DFT (r2SCAN) run on LaTiSn [P4/nmm] finished: average Bader charge of La = 1.19 e, average Bader charge of Ti = 0.83 e, average Bader charge of Sn = -2.02 e
DFT (r2SCAN) run on Cu6AuGa2 [Immm] finished: average Bader charge of Cu = 0.00 e, average Bader charge of Au = -0.60 e, average Bader charge of Ga = 0.29 e
r2SCAN+U run on Ba2EuNpO6 [P-1] finished: average Bader charge of Ba = 1.57 e, average Bader charge of Eu = 1.87 e, average Bader charge of Np = 2.70 e, average Bader charge of O = -1.29 e
DFT (r2SCAN) run on Sr2Y2Sn2S [I4/mmm] finished: average Bader charge of Sr = 1.40 e, average Bader charge of Y = 1.62 e, average Bader charge of Sn = -2.19 e, average Bader charge of S = -1.67 e
DFT (r2SCAN) run on CuInGa [P4_2/mmc] finished: average Bader charge of Cu = -0.46 e, average Bader charge of In = 0.34 e, average Bader charge of Ga = 0.11 e
r2SCAN+U run on TaVO4 [P2/c] finished: average Bader charge of Ta = 3.02 e, average Bader charge of V = 2.01 e, average Bader charge of O = -1.26 e
DFT (r2SCAN) run on Hf2Zr4C3S3 [C2/c] finished: average Bader charge of Hf = 1.89 e, average Bader charge of Zr = 1.80 e, average Bader charge of C = -2.24 e, average Bader charge of S = -1.42 e
r2SCAN+U run on K2Co(NO2)2Cl2 [P-1] finished: average Bader charge of K = 0.88 e, average Bader charge of Co = 1.38 e, average Bader charge of N = 0.46 e, average Bader charge of Cl = -0.76 e, average Bader charge of O = -0.63 e
DFT (r2SCAN) run on Co3NiP4 [Pm] finished: average Bader charge of Co = 0.26 e, average Bader charge of Ni = 0.24 e, average Bader charge of P = -0.25 e
DFT (r2SCAN) run on Sr2Rh3PdGe4 [P-4m2] finished: average Bader charge of Sr = 1.40 e, average Bader charge of Rh = -0.79 e, average Bader charge of Pd = -0.55 e, average Bader charge of Ge = 0.03 e
r2SCAN+rVV10 run on CsTlCeCl6 [P-31c] finished: average Bader charge of Cs = 0.89 e, average Bader charge of Tl = 0.79 e, average Bader charge of Ce = 2.21 e, average Bader charge of Cl = -0.65 e
r2SCAN+rVV10 run on BaCaPtAl [R3m] finished: average Bader charge of Ba = 0.88 e, average Bader charge of Ca = 0.98 e, average Bader charge of Pt = -3.06 e, average Bader charge of Al = 1.20 e
r2SCAN+U run on YMnO3 [P2_1/m] finished: average Bader charge of Y = 2.25 e, average Bader charge of Mn = 1.78 e, average Bader charge of O = -1.34 e
DFT (r2SCAN) run on Ca4PrO(BO3)3 [Cm] finished: average Bader charge of Ca = 1.62 e, average Bader charge of Pr = 2.24 e, average Bader charge of B = 2.40 e, average Bader charge of O = -1.59 e
DFT (r2SCAN) run on Pd5InAl2 [I4/mmm] finished: average Bader charge of Pd = -0.95 e, average Bader charge of In = 0.75 e, average Bader charge of Al = 1.99 e
r2SCAN+rVV10 run on K2Pu2VS6 [C2/m] finished: average Bader charge of K = 0.82 e, average Bader charge of Pu = 1.90 e, average Bader charge of V = 1.49 e, average Bader charge of S = -1.16 e
DFT (r2SCAN) run on Sr6Si5N2 [Pmmn] finished: average Bader charge of Sr = 1.36 e, average Bader charge of Si = -0.76 e, average Bader charge of N = -2.18 e
r2SCAN+rVV10 run on Rb3NaTh2Te6 [C2/m] finished: average Bader charge of Rb = 0.78 e, average Bader charge of Na = 0.86 e, average Bader charge of Th = 2.06 e, average Bader charge of Te = -1.22 e
DFT (r2SCAN) run on HfZnIn2 [P4/mmm] finished: average Bader charge of Hf = 1.18 e, average Bader charge of Zn = -0.36 e, average Bader charge of In = -0.41 e
DFT (r2SCAN) run on MgCu4Zn2 [I4/mmm] finished: average Bader charge of Mg = 1.60 e, average Bader charge of Cu = -0.44 e, average Bader charge of Zn = 0.07 e
DFT (r2SCAN) run on La3Co2Ge4 [C2/m] finished: average Bader charge of La = 1.51 e, average Bader charge of Co = -0.46 e, average Bader charge of Ge = -0.90 e
DFT (r2SCAN) run on CaLaMg [P4/nmm] finished: average Bader charge of Ca = 1.04 e, average Bader charge of La = 0.33 e, average Bader charge of Mg = -1.37 e
DFT (r2SCAN) run on Sr2Au6InAl [C2/m] finished: average Bader charge of Sr = 1.50 e, average Bader charge of Au = -0.89 e, average Bader charge of In = 0.46 e, average Bader charge of Al = 1.88 e
r2SCAN+rVV10 run on Y2NI3 [C2/m] finished: average Bader charge of Y = 1.97 e, average Bader charge of N = -1.87 e, average Bader charge of I = -0.69 e
r2SCAN+rVV10 run on Cs2NbSCl5 [I4mm] finished: average Bader charge of Cs = 0.87 e, average Bader charge of Nb = 2.29 e, average Bader charge of S = -0.75 e, average Bader charge of Cl = -0.66 e
DFT (r2SCAN) run on Li2LaNpO6 [R-3] finished: average Bader charge of Li = 0.90 e, average Bader charge of La = 2.25 e, average Bader charge of Np = 2.92 e, average Bader charge of O = -1.16 e
r2SCAN+rVV10 run on SrGeSe2 [Pmn21] finished: average Bader charge of Sr = 1.49 e, average Bader charge of Ge = 0.71 e, average Bader charge of Se = -1.10 e
DFT (r2SCAN) run on Sr7Re4O19 [C2/m] finished: average Bader charge of Sr = 1.65 e, average Bader charge of Re = 2.81 e, average Bader charge of O = -1.20 e
DFT (r2SCAN) run on Lu5Rh4Ge10 [P4/mbm] finished: average Bader charge of Lu = 1.68 e, average Bader charge of Rh = -1.05 e, average Bader charge of Ge = -0.42 e
r2SCAN+rVV10 run on LaSbOTe2 [P4/nmm] finished: average Bader charge of La = 2.02 e, average Bader charge of Sb = 0.59 e, average Bader charge of O = -1.36 e, average Bader charge of Te = -0.63 e
DFT (r2SCAN) run on La2Cu4Ga3Sn [P-4m2] finished: average Bader charge of La = 1.53 e, average Bader charge of Cu = -0.51 e, average Bader charge of Ga = -0.27 e, average Bader charge of Sn = -0.20 e
DFT (r2SCAN) run on ScNi3Si2 [C2/m] finished: average Bader charge of Sc = 1.64 e, average Bader charge of Ni = -0.58 e, average Bader charge of Si = 0.05 e